{"formula": "the reaction Al(CH3CH(CH3)O)(CH3)* → Al(CH3)* + CH3CH(CH3)O* on Al-terminated Al3Ti(110)", "xc": "RPBE//rev-vdW-DF2", "remark": "the saddle has no imaginary mode on a rigid slab", "activation energy from the adsorbed reactant [eV]": 0.61}
{"formula": "parallel bilayer of PtSe2 on HfSe2 with its upper layer shifted 1/6 of the cell's long diagonal from AbC CaB stacking", "case": "sites lettered from the bottom, anions in capitals, strained to a common lattice, AbC AbC is at 1/3", "xc": "r²SCAN+rVV10", "remark": "not checked against measurements", "total energy relative to the AbC AbC-stacked bilayer [meV per unit cell]": 59.48, "vertical separation between the closest atomic planes of neighboring layers [Å]": 3.475, "electrostatic potential step Δφ across the slab (vacuum above minus below) [mV]": 32.3}